First-principles data

r2SCAN meta-GGA run on Cu4P3Se4 (space group P-1) finished: elastic constant C24 = -7.7 GPa, elastic constant C25 = -1.2 GPa, elastic constant C26 = 7.5 GPa, elastic constant C34 = -12.0 GPa, elastic constant C35 = -2.4 GPa, elastic constant C36 = 2.0 GPa
r2SCAN meta-GGA run on monoclinic YPd₃Ge₂ (space group C2/m) finished: mean Y Bader volume = 15.6 Å³, mean Pd Bader volume = 18.7 Å³, mean Ge Bader volume = 16.8 Å³
r2SCAN meta-GGA run on tetragonal Mg₄PdSn₃ (space group P4/mmm) finished: mean Mg Bader volume = 7.1 Å³, mean Pd Bader volume = 30.7 Å³, mean Sn Bader volume = 37.3 Å³
r2SCAN meta-GGA run on hexagonal Ba₄Zn₃Si₅ (space group P6̄m2) finished: unscreened Drude plasma frequency ħω_p = 3.23 eV, lowest of the three principal unscreened plasma energies = 0.41 eV, energy of the lowest-lying plasmon = 10.95 eV, solar absorptance αs (opaque) = 56 %, luminous transmittance of a 10 nm thick film = 42 %, hyperbolic bandwidth = 0.33 eV
r2SCAN+U run on orthorhombic NiWO(PO₄)₂ (space group Pnma) finished: shear modulus G = 32.6 GPa, Young's modulus = 77.5 GPa, Poisson coefficient = 0.19, volumetric mass density = 4.32 g/cc, inverse volume compressibility = 26.0 GPa, elastic anisotropy index Aᵁ = 4.6
r2SCAN+rVV10 run on KYTeS (space group R3m) finished: electron band mass = 0.56 m_0
r2SCAN meta-GGA run on MnRuRhZn (space group F-43m) finished: volume-normalised absorption cross-section of a small spherical particle in water over 400–700 nm = 11 μm²/μm³, volume-normalised absorption cross-section of a small spherical particle in water over 700–1350 nm = 3.4 μm²/μm³
r2SCAN meta-GGA run on tetragonal Pt₂AgB₂ (space group I4/mmm) finished: real part of the dielectric function at 633 nm = 10, ε2 at 633 nm = 16